First-principles data

Calculations on an added Cs atom in a-SiN:H (H content 20 at.%) (net charge +1, mean of the cells) with r2SCAN (remark: the glass is a bond-switching model; the guest binds to a flaw of the glass in some cells) yield a Bader charge of Cs (at the start of migration) of 0.85 e, a net spin moment (at the start of migration) of 0 μB, a distance from Cs to its nearest atom (at the start of migration) of 2.66 Å and a strain energy of the glass (at the start of migration) of 0.55 eV. Calculations on an interstitial Cs in OSG (SiCOH) (a quarter of bridging linkages CH$_2$) (net charge +1, mean of the cells) with r2SCAN (remark: the glass is a bond-switching model) yield a Bader charge of Cs (at the start of migration) of 0.93 e, a net spin moment (at the start of migration) of 0 μB, a distance from Cs to its nearest atom (at the start of migration) of 3.00 Å and a strain energy of the glass (at the start of migration) of 0.21 eV. Calculations on one Cs atom on substrate-free monolayer 1H-MoS$_2$ with a Mo-centred vacancy including three of its first-shell S atoms (cut from the top face) (adatom binding site reached from the lower side) with r²SCAN+rVV10 yield a Bader charge of Cs of 0.88 e, a Hirshfeld moment of Cs of 0.01 μB, a net spin moment of 1 μB, a shortest Cs-S distance of 3.58 Å and a shortest Cs-Mo distance of 4.02 Å. Calculations on Cs on free-standing graphene with a 21.8° tilt GB (5-7 defects) (adsorbed state, relaxed) with r²SCAN+rVV10 yield a Bader charge of Cs of 0.90 e and a shortest Cs-C distance of 3.11 Å.